1. MoWS2Se2 (P2/m): LDA (remark: doubtful: it includes the strain energy of another functional's geometry) enthalpy of mixing ΔH_mix from the Pnnm end members WSSe and MoSSe -1.803 meV/atom